First-principles data

Formula	Symmetry	Method	d_min(Cu–first shell) [Å]	Maximum first-shell Cu–neighbour separation r_max [Å]
CrCuTe4	P2/m	DFT-r2SCAN	2.565	2.565
monoclinic Cu2GeS3	-	DFT-r2SCAN	2.274	2.304
Ba2CuNiO4	C2/m	DFT-HSE06	1.953	1.953
Ca2Cu4Te3Se	Cm	DFT-HSE06	2.499	2.939